Computed values

Task: estimate the HSE06 result for F(i) in tungsten trioxide (P21/c).
Answer: F–W nearest-neighbour bond length for charge +2 2.02 Å, F–W nearest-neighbour bond length for charge +1 2.06 Å and F–W nearest-neighbour bond length for charge -1 1.93 Å